Simulation summary

Formula; Functional; Result
TiIr₃(110) on CdF₂(110), coincidence cell 2; r2SCAN+rVV10; "closest atomic contact across the interface 1.87 angstrom; interface dipole potential 0.268 eV"
Fd-3m YNi2(110) on Imma SiB3(010); r2SCAN+rVV10; closest atomic contact across the interface 2.02 angstrom
hexagonal Co(101̄0) on PbBrF(001), coincidence cell 2; r2SCAN+rVV10; "closest atomic contact across the interface 2.44 angstrom; interface dipole potential -0.750 eV"
Pm-3m HoRh(100) on P21/c ZrO2(11-1); r2SCAN+rVV10; "closest atomic contact across the interface 2.29 angstrom; interface dipole potential 0.437 eV"
F-43m BP(110) on F-43m SiC(100), fit 2; r2SCAN+rVV10; "closest atomic contact across the interface 1.58 angstrom; interface dipole potential -0.623 eV"
PtSe₂(0001) on BaSe(100); r2SCAN+rVV10; "closest atomic contact across the interface 3.46 angstrom; interface dipole potential 0.874 eV"
Pd₃Te₂(010) on MgI₂(011̄1); r2SCAN+rVV10; "closest atomic contact across the interface 2.73 angstrom; interface dipole potential 0.145 eV"
trigonal SiO₂(101̄0) on LaTaO₄(001); r2SCAN+rVV10; closest atomic contact across the interface 1.62 angstrom